## Zr3TeI7 [P3m1, trigonal]
r²SCAN+rVV10 results
Zr-site Vzz: -4.40 ×10²¹ V/m²
Zr-site field-gradient asymmetry parameter: 0.16
Zr NQCC (absolute value): 18.7 MHz
highest Zr NQR frequency: 5.59 MHz
Te-site Vzz: -0.012 ×10²¹ V/m²
Te-site field-gradient asymmetry parameter: 0.00